1. HfWN2 in P-6m2: DFT (PBEsol) N(E) within ~0.2 eV of EF 0.184 states/eV per atom, average Fermi velocity 2.836 10⁵ m/s
2. rhombohedral intermetallic TaNbMn₂Ru₄ in R-3m, No. 166: DFT (PBEsol) N(E) within ~0.2 eV of EF 0.754 states/eV per atom, spin polarization near EF 71.01 %, maximum local spin moment 3.467 Bohr magnetons